First-principles data

DD-PBE0 gives fluorine substituting for oxygen in amorphous InGaZnO4 with a low density of 4.75 g/cm³ (in place of an O atom that had three In nearest neighbors at 2.11, 2.14 and 2.26 Å) (remark: a learned potential made the glass; not checked against measurements; one site in one model) a transition level below conduction band (+1/-1) of 0.19 eV.

RPBE predicts that interstitial Ir in Ir (space group Fm-3m) (Ir-Ir dumbbell on Ir's site, oriented about ⟨100⟩) (remark: not checked against measurements) has a formation energy of 7.98 eV.

B2GP-PLYP-D3(BJ)//ωB97X-D3(BJ) predicts that the gas-phase dissociative electron attachment e⁻ + ReMe3 → ReMe2 + CH3⁻ (remark: not checked against measurements) has a thermochemical threshold energy at 0 K of 2.67 eV.

optB88-vdW//rev-vdW-DF2 predicts that PF3 adsorbed on the Si-terminated NiSi2(111) surface (remark: the same calculation in rev-vdW-DF2 missed its lab check on binding energies) has a harmonic free energy of adsorption at 10 Pa (200 °C) of 0.78 eV, a harmonic free energy of adsorption at 10 Pa (300 °C) of 1.01 eV and a harmonic free energy of adsorption at 10 Pa (400 °C) of 1.23 eV.

harmonic transition-state theory on r2SCAN+rVV10//rev-vdW-DF2 predicts that the reaction RhH(PF3)3* → Rh(PF3)3* + H* on Si-terminated MnP-type RhSi(011) (axes b < a < c) (remark: the same calculation in rev-vdW-DF2 missed its lab check on barriers) has a log10 of the forward rate constant in s⁻¹ (200 °C) of 12.9, a log10 of the forward rate constant in s⁻¹ (300 °C) of 12.9, a log10 of the forward rate constant in s⁻¹ (400 °C) of 13.0 and a log10 of the backward rate constant in s⁻¹ (300 °C, per site at unit coverages) of 10.0.

PBE0-D3(BJ)/SMD//B3LYP-D4 gives the aqueous cleavage of the Al-O bond of Al(OH)2(H2O)-OSi(OH)3 (a cluster model of a silicate of Al) by HO2⁻ (keeping its O-O bond) (3 additional explicit waters, etchant concentration 1 mol/L, via initial coordination of the entering group to the metal) (remark: this method missed its lab check; the metal has fewer neighbors than in many solids, so may react far more easily than its film; the metal may hold too few waters; ωB97M-V's barriers on metals are below measured ones; forms with a further bridge, which can be much lower, were left out) a Gibbs energy barrier at 25 °C (largest rise from the reactants or any minimum reached first) of 68.1 kJ/mol and a log10 of the Eyring rate per bond in s⁻¹ (25 °C, 1 mol/L of etchant) of 0.9.

LAK on r2SCAN geometries gives a Ga atom (bonded to 5 O; 3.15 Å from the defect) at an O vacancy holding one H (charge -1; as H on metal; the missing O was bonded to 3 Ga; nearest metals Ga at 1.4 Å, Zn at 2.0 Å, Ga at 2.3 Å, Zn at 3.0 Å and Ga at 3.2 Å) in non-crystalline In–Ga–Zn oxide with [In]:[Ga]:[Zn] = 1:2:1 (remark: such values missed their lab check; a learned potential made the glass; metals trap two of the electrons, and in HSE06 such forms are almost never as stable as charge +1) a quadrupole coupling C_Q of ⁷¹Ga of 26.8 MHz.

PBE0-D3(BJ)//ωB97X-D3(BJ) predicts that the gas-phase dissociative ionization e⁻ + Me-amd → CH3NC(CH3)NCH2 + H⁺ + 2 e⁻ (parent molecule: the neutral radical of the N,N'-dimethylacetamidinato ligand) (remark: not checked against measurements) has a thermochemical threshold energy at 0 K of 15.51 eV.

DFT-PBEsol predicts that Sb substituting for C (Sb_C) in 3C-CSi (q = +1) has an on-site force constant of Sb (in any direction) of 26.2 eV/Å².

harmonic transition-state theory on rev-vdW-DF2 gives the reaction Mo(acac)* + O* → Mo(CH3C(O)CHC(CH2)O)* + OH* on Mo(321) (acac: acetylacetonate) (remark: this method missed its lab check on barriers; the barrier may be too low, as DFT didn't follow the whole path) a log10 of the forward rate constant in s⁻¹ (200 °C, per site at unit coverages) of 0.6, a log10 of the forward rate constant in s⁻¹ (300 °C, per site at unit coverages) of 2.6, a log10 of the forward rate constant in s⁻¹ (400 °C, per site at unit coverages) of 4.1 and a log10 of the backward rate constant in s⁻¹ (300 °C, per site at unit coverages) of 3.2.

ωB97X-D3(BJ) predicts that gaseous ScCl3(OH2)⁻ (doublet, anion of: aquatrichloroscandium) has a Hirshfeld charge on the Sc atom of 0.16 e, a Hirshfeld charge on each Cl atom of -0.41 e, a Hirshfeld charge on the aqua ligand of 0.06 e, a Hirshfeld spin population on the Sc atom of 0.92, a Hirshfeld spin population on each Cl atom of 0.02 and a Hirshfeld spin population on the aqua ligand of 0.03.

DFT-r2SCAN gives Re substituting for Zr (Re_Zr) in monoclinic O2Zr (space group P2_1/c, no. 14) (overall spin moment 1 μB when the defect charge is -2, 0 μB when it is -3) (remark: one charge is never the lowest (negative U); the spin is unsure; a lower electronic state was found; one vibration describes it poorly; the host also self-traps holes; such values missed their lab check) an emission width at 0 K (hole capture at charge -3) of 0.38 eV.

PW6B95-D3(BJ)//ωB97X-D3(BJ) gives the gas-phase protolysis Ni(CH2CHCH2)2 + N2H4 → Ni(CH2CHCH2)(NH2NH) + CH3CHCH2 (remark: the same calculation in ωB97M-V missed its lab check on transition metals' reaction enthalpies) a reaction enthalpy at 298 K of 10.3 kJ/mol.

DFT-r2SCAN gives an In atom (neighbours O at 2.11, 2.13, 2.14, 2.14 and 2.25 Å; nearest metal In at 3.18 Å; 2.17 Å from the defect) at an O vacancy (charge +1; the missing O was bonded to 4 In; nearest metals In at 1.9 Å, In at 2.2 Å, In at 2.2 Å, In at 2.7 Å and In at 4.0 Å) in a-In2O3 (remark: not checked against measurements; a learned potential made the glass; it may ionize in a larger cell; this method's Ga and In couplings were 30 to 70% too small in two measured radicals; the isotropic part lacks core polarization; this form is never the stable one in HSE06) an isotropic ¹¹⁵In hyperfine coupling of 183 MHz, a principal ¹¹⁵In hyperfine value (smallest in size) of 174 MHz, a principal ¹¹⁵In hyperfine value (middle in size) of 176 MHz and a principal ¹¹⁵In hyperfine value (largest in size) of 201 MHz.

LAK on r2SCAN geometries predicts that an O atom (bonded to 2 Ga and 2 Zn; 2.96 Å from the defect) at an O vacancy holding one H (charge +1; as H on metal; the missing O was bonded to 2 Ga and 2 Zn; nearest metals Ga at 1.7 Å, Zn at 2.5 Å, Zn at 2.7 Å, Zn at 3.4 Å and Ga at 3.6 Å) in amorphous Ga-Zn oxide (Ga:Zn = 1:2) (remark: such values missed their lab check; a learned potential made the glass; includes a lasting rearrangement of the glass) has a quadrupole coupling C_Q of ¹⁷O of -2.86 MHz.

G0W0 from r2SCAN + r2SCAN relaxation energies gives Al substituting for Nb (Al_Nb) in B-Nb2O5 (remark: a charge may not be stable; the host's gap is unsure; the carriers probably lie mostly on the host's atoms; not converged with the cell's size; not checked against measurements) a transition level above valence band (-1/-2) of 0.78 eV.